HSE06@PBE predicts that defect chalcopyrite In2CdTe4 has a calculated min. direct gap of 1.509 eV. Experiment gives In2CdTe4 (I-4) a smallest direct gap of 1.25 eV.
DFT (PBEsol) gives LaSe [Fm-3m] (on the lattice of LaS) (remark: without LO-TO splitting) an ω_max(Γ) of 226 cm-1.
DFT (PBE) predicts that ordered Mg0.5Zn0.5O [P3m1] (17% unlike-species pairs, P3m1 ordering) has a volume of 12.3 Å3/atom.
PBE+D3(BJ) predicts that PtSnS2Se2 [Pm] has an a of 5.349 Å, a b lattice parameter of 3.725 Å, a c of 6.407 Å, a D_calc of 6.972 g/cm³, a mean NN distance of 2.483 Å and a β angle of the conventional unit cell of 90.75 °.
DFT (PBEsol) gives Si2P2O [Cmc21] a heat of formation of -0.81 eV atom⁻¹.
DFT (PBEsol) gives YBaCuFeO5 [P4mm] (-2.4% biaxial strain in the (001) plane) an a of 3.763 Å, a c of 7.796 Å, a D_calc of 6.402 g/cm³, a mean NN distance of 2.031 Å, a smallest first-neighbour distance of oxygen of 1.846 Å and a maximum distance from O to its first-shell neighbors of 1.935 Å. When unstrained YBaCuFeO5 (oxygen-deficient perovskite, tetragonal, P4mm) is measured, a = 3.893 Å (neutron powder diffraction).
LDA (VWN) predicts that ZrHfS4 [P-6m2] (on the lattice of ZrMoS4) (remark: doubtful) has an average DOS within approximately ±0.2 eV of the Fermi level of 0.149 states/eV per atom.
DFT (PBE) predicts that AlGa2PAs2 [I-4m2] has a volume of 22.7 Å3/atom.